DFT results

We ran DD-RSH-CAM with spin-orbit coupling on YSbBr6 [R3] and found that its calculated bandgap energy is 4.6 eV.
When NaNbSe2 [P63/mmc] is calculated with hybrid DFT (HSE06), the calculated bandgap energy is 1.0 eV.
We ran hybrid DFT (HSE06) on potassium germanium triiodide (KGeI3) [Pna2_1] and found that its calculated bandgap energy is 2.1 eV.
We ran hybrid DFT (HSE06) on AgPbO2 [C2/m] and found that its calculated bandgap energy is 1.2 eV.